With r2SCAN meta-GGA, we obtain for Sr$_{3}$Mg$_{4}$Au$_{4}$ (Immm, orthorhombic) a bulk modulus of 49 GPa.
Calculations on RbYSiO$_{4}$ (P2$_{1}$/m, monoclinic) with r2SCAN shifted to the HSE06 gap yield a static refractive index n(0) of 1.66, a high-frequency relative permittivity of 2.77, a refractive index at a wavelength of 589 nm of 1.68, a long-wavelength refractive-index anisotropy of 0.040, a birefringence value (Δn) at λ = 589 nm of 0.041 and a V$_{d}$ of 59.